Simulation summary

We ran r²SCAN ΔSCF on r²SCAN+rVV10 geometries on a surface Zn atom (bonded to 3 O, and to N of the adsorbate; 1.1 Å below the adsorbate-free surface's top heavy atom) beside the adsorbed product of the step O-H* + Hf(NMe2)4 → O-Hf(NMe2)3* + HNMe2 on hydroxyl-terminated wurtzite ZnO(0001) with bridging OH at a surface density of 5.6 nm⁻² (areal coverage of 0.92 per square nanometer) (remark: its lab check passed, but had no case like this; the slab has an unscreened polarization field; the product may have lower forms) and found that its final-state component of the Zn 2p3/2 CLS (referenced to the substrate line) is -0.04 eV.